First-principles data

Rh4Co [R-3m], (11-20) surface, 6.6 Å film | PBEsol | E_surf 2.78 J m-2
platinum disulphide [No. 186], freestanding sheet, 1 ML | HSE06+BSE | ground-state direct-exciton binding energy 0.726 eV | E_opt (first bright exciton) 2.228 eV
Ca2In3 [Fdd2], (100) surface, 10.8 Å film | HSE06 (remark: doubtful: it includes the strain energy of another functional's geometry) | E_surf 0.70 J m-2
PdTi2Si2 [No. 12], neutral Ti vacancy (V(Ti)) (site 1 of 2), cell size N_atoms = 30 | PBEsol | N(E) within ~0.4 eV of EF 0.610 states/eV per atom
SnAg2LaGe [No. 107], (100) slab, film thickness 6.6 Å | PBEsol | E_surf 1.18 J m-2
AlGa3P3As [No. 6], neutral P vacancy (V(P)) (next to 4 Ga), cell size N_atoms = 32 | LDA | theoretical largest gap near EF 0.347 eV | theoretical E_gap (HOMO-LUMO) 0.000 eV
Sb2SSeTe, Ge substitutional on Sb (Ge(Sb)) (site 4 of 6) in a sheet, 1 in every 18 substituted | r2SCAN | theoretical E_gap (HOMO-LUMO) 0.000 eV
Pd6IrCo5 [No. 156], pair in the middle configuration | BEEF-vdW | N(E) within ~0.4 eV of EF 1.126 states/eV per atom | spin polarisation near the Fermi level -53.39 % | total magnetic moment per cell 24.2 μ_B | largest atomic spin magnetic moment 1.989 μ_B
Al3In2P4Sb [No. 8], (010) slab, film thickness 4.1 Å | HSE06 | electron affinity 3.40 eV
MoTi2C2Si [No. 156], neutral Si vacancy (V(Si)) (12-fold site), cell size N_atoms = 48 | r2SCAN | mean outward relaxation of the nearest neighbours around the defect 0.007 Å | displacement d_max of the most displaced host atom 0.185 Å
Sn2InSbTe5 [P21] | rev-vdW-DF2 (remark: doubtful: the k-points may have missed a band edge, or a crossing of bands) | direction-averaged hole mass mh (harmonic mean) 0.442 m0
Ag6Al [R-3], (0001) surface, 7.0 Å film | HSE06 | theoretical energy gap 0.00 eV
Co4Nb2ZrGe4 [No. 71] | HSE06 | E_f -0.30 eV/atom
TiPd7 [I4/mmm] | PET-OMAD-S (machine-learned potential) | bulk modulus 193 GPa
Ir2NbTiY [No. 119], (100) slab, film thickness 8.6 Å | r2SCAN | N(E) within ~0.2 eV of EF 0.971 states/eV per atom
Ni7Mo [No. 225], neutral Ni-on-Mo antisite defect (Ni(Mo)), 32-atom supercell, Ni-rich conditions | optPBE-vdW (remark: doubtful: it includes the strain energy of another functional's geometry) | E_form -0.44 eV
Sn2CuAuPd, (11-20) surface slab, ca. 9 Å thick, in the ordered crystal's own setting, outermost Sn sites occupied by Bi | r2SCAN | N(E) within ~0.2 eV of EF 0.360 states/eV per atom
Y2Rh2Au [P4/mbm] | MACE-MPA-0 (machine-learned potential) (remark: without LO-TO splitting) | top zone-centre optical mode 188 cm⁻¹
BiRh9P5 [No. 3], dopants far apart | r2SCAN-L (remark: doubtful: it includes the strain energy of another functional's geometry) | energy of the pair relative to the two isolated defects 0.182 eV
Mg2Pb3S3Se2 [R3m], (11-20) surface, 6.0 Å film | HSE06 | theoretical lowest direct bandgap 0.927 eV
AlCuV [No. 107], neutral vanadium vacancy (Vac(V)), 27-atom supercell, referenced to the pure elements | PET-OMat-S (machine-learned potential) | E_form 1.72 eV
ZrTiGe2O8 [P2], Al substituting for Ge (site 1 of 2), 1 in 4 | LDA (remark: doubtful: the moment doesn't fit the electron count, so bands are partly filled on this k-mesh) | theoretical largest gap near EF 2.715 eV | theoretical E_gap (HOMO-LUMO) 0.000 eV
WNbS3Se, neutral Se-on-S antisite defect (Se(S)) (site 2 of 3) in a sheet, cell size N_atoms = 36 | PBEsol | N(E) within ~0.4 eV of EF 0.466 states/eV per atom
ZrCd3 [Pm-3m], (111) surface, 15.0 Å film | PBEsol | E_surf 1.21 J m-2
GaPtBa [No. 129], (100) slab, film thickness 4.6 Å | HSE06 | theoretical energy gap 0.00 eV
YLu3Sc4In4O2 [Amm2] | r2SCAN | E_f -1.33 eV/atom
AgZnGaSe3 [P1] | HSE06 | bulk modulus 57 GPa
FrCdCl3 [P63/mmc], S substituting for Cl, 1 in 18 | PBEsol | ΔE_sub 2.87 eV
TiP2S6 [No. 146], neutral Ti vacancy (V(Ti)), cell size N_atoms = 36 | r2SCAN+D3(BJ) | mean outward relaxation of the nearest neighbours around the defect 0.194 Å | displacement d_max of the most displaced host atom 0.321 Å
HgHI [No. 1], freestanding sheet, 1 ML | HSE06+D3 | theoretical lowest direct bandgap 2.548 eV
Co4Cu [I4/m], (101) surface, 8.9 Å film | r2SCAN+rVV10 | work function Φ 4.24 eV
Sn6AuNi [No. 12] | PBEsol | Debye temperature (elastic) 135.9 K